Calculated properties

diffusion of the pair of substitutional In and a vacancy on Ni sites along the Σ3 (111)[1-10] symmetric tilt grain boundary in CsCl-type NiAl
functional: PBEsol
remark: not checked against measurements; a lower path may exist
migration barrier E_m, [1-10] direction: 3.04 eV
migration barrier E_m, [11-2] direction: 3.04 eV
lowest-direction migration energy relative to bulk: 0.43 eV
migration barrier in the easiest direction minus the bulk's, plus the segregation energy: -1.28 eV

VN [P-6m2], Ge migration by the vacancy mechanism, on N's site, paired with a vacancy of N
functional: r2SCAN
remark: not checked against measurements; a structure wasn't relaxed in its final electronic state; activation energies built on it missed their lab check
barrier to migration parallel to the (001) plane: 3.75 eV
E_m (3D), upper bound: 4.64 eV
energy of the highest solute–vacancy exchange transition state above the lowest-energy solute–vacancy pair: 2.22 eV

Pd₂Si [P-62m], W interstitial migration
functional: PBEsol on r2SCAN geometries
remark: not checked against measurements; a lower, disordered structure isn't counted; the whole cell distorts, so it may depend on the cell's size
barrier to migration parallel to the (001) plane: 1.98 eV
migration energy for three-dimensional diffusion: 2.41 eV
transition-state solution energy of W, highest saddle, vs. elemental bulk W: 4.96 eV

WSi₂ [I4/mmm], vacancy-mediated Zr diffusion, substitutional on the W site, paired with V_W
functional: RPBE on r2SCAN geometries
remark: not checked against measurements; an upper bound; activation energies built on it missed their lab check
barrier to migration parallel to the (001) plane: 6.45 eV
E_m (3D), upper bound: 9.05 eV
energy of the highest solute–vacancy exchange transition state above the lowest-energy solute–vacancy pair: 4.50 eV

alpha-BeO, Au interstitial migration, path: the lowest for long-range travel within one plane, charge +1
functional: HSE06
remark: not checked against measurements
barrier height for migration: 1.13 eV

CoSi₂ [Fm-3m], vacancy-mediated Sb diffusion, substitutional on the Si site, paired with V_Si
functional: PBEsol on r2SCAN geometries
remark: not checked against measurements; an upper bound; activation energies built on it missed their lab check
migration energy for three-dimensional diffusion: 1.66 eV
energy of the highest solute–vacancy exchange transition state above the lowest-energy solute–vacancy pair: 1.20 eV

Ti₂AlC [P6₃/mmc], vacancy-mediated Ga diffusion, substitutional on the Al site, paired with V_Al
functional: RPBE on r2SCAN geometries
remark: not checked against measurements; activation energies built on it missed their lab check
barrier to migration parallel to the (001) plane: 0.82 eV
energy of the highest solute–vacancy exchange transition state above the lowest-energy solute–vacancy pair: 0.65 eV

TiTaN₂ [I4₁/amd], Nb interstitial migration, chemically ordered alloy
functional: RPBE on r2SCAN geometries
remark: not checked against measurements
migration energy for three-dimensional diffusion: 1.80 eV
transition-state solution energy of Nb, highest saddle, vs. elemental bulk Nb: 9.72 eV
E_int − E_min, with E_int for the true interstitial and E_min for the lowest-energy form, on a host site: 0.61 eV
interstitial migration energy E_m along a path that never takes a substitutional site: 1.19 eV

HfSiO₄ [I4₁/amd], migration of the N(O)–Vac(O) pair, path: the lowest for long-range travel along one line, charge -1
functional: HSE06
remark: not checked against measurements
barrier height for migration: 4.22 eV

MoSi₂ [I4/mmm], vacancy-mediated Cr diffusion, substitutional on the Mo site, paired with V_Mo
functional: r2SCAN
remark: not checked against measurements; an upper bound; activation energies built on it missed their lab check
barrier to migration parallel to the (001) plane: 6.36 eV
E_m (3D), upper bound: 8.08 eV
energy of the highest solute–vacancy exchange transition state above the lowest-energy solute–vacancy pair: 5.21 eV

OsAl [Pm-3m], vacancy-mediated vanadium diffusion, initial configuration V on Os site plus V(Os), ground-state pair has V shifted to the Al site
functional: PBEsol on r2SCAN geometries
remark: not checked against measurements; an upper bound; activation energies built on it missed their lab check
migration energy for three-dimensional diffusion: 3.01 eV
energy of the highest solute–vacancy exchange transition state above the lowest-energy solute–vacancy pair: 1.90 eV

diffusion of the interstitial N along the coincidence interface of RuAl(110) with O-terminated α-quartz SiO2(0001), 10:6 heterointerface supercell, azimuthal angle 0°, misfit strain of 1.1% and -1% accommodated in SiO₂
functional: r2SCAN
remark: this method missed its lab check; an idealized interface; the host has moments that may be an artifact; not relaxed in its magnetic state; the interface was relaxed in a higher electronic state
migration barrier E_m, [001] direction: 2.04 eV
migration barrier E_m, [1-10] direction: 2.04 eV
lowest-direction migration energy relative to bulk: 0.06 eV
migration barrier in the easiest direction minus the bulk's, plus the segregation energy: -1.47 eV

Ti₂N [P4₂/mnm], vanadium interstitial migration
functional: optB86b-vdW on r2SCAN geometries
remark: not checked against measurements
activation energy for migration in the [001] direction: 0.31 eV
migration energy for three-dimensional diffusion: 1.22 eV
transition-state solution energy of V, highest saddle, vs. elemental bulk V: 4.69 eV

Re [P6₃/mmc], vacancy-mediated Pd diffusion, substitutional on the Re site, paired with V_Re
functional: RPBE on r2SCAN geometries
remark: not checked against measurements
barrier to migration parallel to the (001) plane: 1.72 eV
E_m (3D), upper bound: 1.87 eV
energy of the highest solute–vacancy exchange transition state above the lowest-energy solute–vacancy pair: 1.72 eV
impurity–vacancy binding energy (positive if attractive): 0.11 eV

Ti₅Si₃ [P6₃/mcm], vacancy-mediated Cr diffusion, substitutional on the Ti site, paired with V_Ti
functional: RPBE on r2SCAN geometries
remark: not checked against measurements; activation energies built on it missed their lab check
activation energy for migration in the [001] direction: 2.88 eV
E_m (3D), upper bound: 3.60 eV
energy of the highest solute–vacancy exchange transition state above the lowest-energy solute–vacancy pair: 3.15 eV

V2AlC [P63/mmc], Li migration by the vacancy mechanism, on Al's site, paired with a vacancy of Al
functional: optB86b-vdW on r2SCAN geometries
remark: not checked against measurements; activation energies built on it missed their lab check
barrier to migration parallel to the (001) plane: 0.81 eV
energy of the highest solute–vacancy exchange transition state above the lowest-energy solute–vacancy pair: 0.81 eV